amorphous SiO<sub>2</sub> structure of typical density obtained via bond-switching moves, reaction Si-O + H2O → Si-OH + H-O of one molecule with one Si-O bond, breaking one 1.62 Å bond, chosen for its low saddle-point energy, between an attacked Si with 4 O ligands and a leaving O linking 2 Si at an angle of 122° by r2SCAN+rVV10 (remark: the glass is a bond-switching model) => zero-point correction to the energy of the molecule beside the bond before it reacts (relative to the free gas and the empty glass) 0.12 eV
amorphous SiOₓ with x = 1.75 (modelled as Si40O70), reaction Si-O + H2O → Si-OH + H-O of one molecule with one Si-O bond, at one 1.64 Å bond picked for a low transition state and for a low product, with the attacked Si bonded to 3 O and 1 Si, and the leaving O to 2 Si at an angle of 139° to the bond by r2SCAN+rVV10 (remark: the glass is a bond-switching model) => zero-point correction to the energy of the molecule beside the bond before it reacts (relative to the free gas and the empty glass) 0.07 eV, zero-point correction to the transition-state energy (relative to the free gas and the empty glass) 0.01 eV, zero-point correction to the reaction energy (from the free gas and the empty glass) 0.10 eV
hydrogenated amorphous silicon carbide (SiC:H) with 42% H (modelled as Si40C44H60), reaction Si-Si + HF → Si-F + H-Si of one molecule with one Si-Si bond, at one 2.4 Å bond picked for a low transition state, with the attacked Si bonded to 3 C and 1 Si, and the leaving Si to 3 C and 1 Si at angles of 96°, 101° and 118° to the bond by r2SCAN+rVV10 (remark: the glass is a bond-switching model) => zero-point correction to the energy of the molecule beside the bond before it reacts (relative to the free gas and the empty glass) 0.05 eV, zero-point correction to the reaction energy (from the free gas and the empty glass) 0.08 eV
amorphous Si3N4, reaction Si-N + H2 → Si-H + H-N of one molecule with one Si-N bond, at one 1.79 Å bond picked for a low transition state, with the attacked Si bonded to 4 N, and the leaving N to 3 Si at angles of 108° and 123° to the bond by r2SCAN+rVV10 (remark: a learned potential made the glass) => zero-point correction to the energy of the molecule beside the bond before it reacts (relative to the free gas and the empty glass) 0.19 eV, zero-point correction to the reaction energy (from the free gas and the empty glass) 0.30 eV
organosilicate glass (SiCOH) with two methyl groups to three Si (modelled as Si27C18O45H54), reaction Si-O + HCl → Si-Cl + H-O of one molecule with one Si-O bond, at one 1.62 Å bond picked as typical, with the attacked Si bonded to 4 O, and the leaving O to 2 Si at an angle of 139° to the bond by r2SCAN+rVV10 (remark: the glass is a bond-switching model) => zero-point correction to the energy of the molecule beside the bond before it reacts (relative to the free gas and the empty glass) 0.05 eV, zero-point correction to the reaction energy (from the free gas and the empty glass) 0.13 eV
Zr<sub>2</sub>Al<sub>2</sub>O<sub>7</sub> glass, reaction Zr-O + H2O → Zr-OH + H-O of one molecule with one Zr-O bond, for one 2.18 Å Zr–O bond chosen for its low-energy transition state, attacked Zr coordinated by 6 O, leaving O by 3 Zr, Zr–O–Zr angles 104° and 133° to that bond by r2SCAN+rVV10 (remark: a learned potential made the glass; other bonds change too) => zero-point correction to the energy of the molecule beside the bond before it reacts (relative to the free gas and the empty glass) 0.10 eV
hydrogenated amorphous silicon carbon nitride (SiCN:H) with 39 at.% H (model composition Si<sub>36</sub>N<sub>22</sub>C<sub>28</sub>H<sub>54</sub>), reaction Si-N + H2 → Si-H + H-N of one molecule with one Si-N bond, at one Si–N bond (1.79 Å) chosen for its low-lying transition state, where the attacked Si has 1 N and 3 C neighbors and the leaving N has 3 Si, at 106° and 115° to the bond by r2SCAN+rVV10 (remark: the glass is a bond-switching model) => zero-point correction to the energy of the molecule beside the bond before it reacts (relative to the free gas and the empty glass) 0.02 eV, zero-point correction to the reaction energy (from the free gas and the empty glass) 0.26 eV
hydrogenated amorphous silicon, with 10% H (modelled as H12Si108), reaction Si-Si + H2O → Si-OH + H-Si of one molecule with one Si-Si bond, at one 2.45 Å bond picked for a low transition state, with the attacked Si bonded to 1 H and 3 Si, and the leaving Si to 4 Si at angles of 109°, 119° and 122° to the bond by r2SCAN+rVV10 (remark: a learned potential made the glass; some cells of the glass have a lower form) => zero-point correction to the energy of the molecule beside the bond before it reacts (relative to the free gas and the empty glass) 0.03 eV, zero-point correction to the transition-state energy (relative to the free gas and the empty glass) 0.01 eV